Computed values

SrAgGe2 [Pnma, no. 62] was studied in DFT-r2SCAN, where its average volume per atom equals 23.1 Å^3/atom.
AgIn2Ga [Amm2, no. 38] was studied in DFT-r2SCAN, where its average volume per atom equals 22.0 Å^3/atom.
Cs6Au3ICl2 [C2/m, no. 12] was studied in r2SCAN+rVV10, where its average volume per atom equals 46.0 Å^3/atom.
Tl3YBi2Te6 [C2/m] was studied in r2SCAN+rVV10, where its average volume per atom equals 34.6 Å^3/atom.
MgMn2Br6 [C2/m, no. 12] was studied in r2SCAN+U+rVV10, where its average volume per atom equals 26.8 Å^3/atom.
SrMnAl3 [Pm-3m, no. 221] was studied in DFT-r2SCAN, where its average volume per atom equals 21.1 Å^3/atom.
SrMn(CO3)2 [R-3, no. 148] was studied in r2SCAN+U, where its average volume per atom equals 12.1 Å^3/atom.
Zr2VMnGe2 [P-4m2, no. 115] was studied in DFT-r2SCAN, where its average volume per atom equals 17.2 Å^3/atom.
SrCa3Ni [P-1, no. 2] was studied in r2SCAN+rVV10, where its average volume per atom equals 35.8 Å^3/atom.
MnFe3Ga2 [C2/c] was studied in DFT-r2SCAN, where its average volume per atom equals 12.6 Å^3/atom.
NaLi3Si6 [Pnma, no. 62] was studied in DFT-r2SCAN, where its average volume per atom equals 17.5 Å^3/atom.
Within DFT-r2SCAN, Ti2NbSi2 [P4/mbm, no. 127] is found to have an average volume per atom of 15.3 Å^3/atom.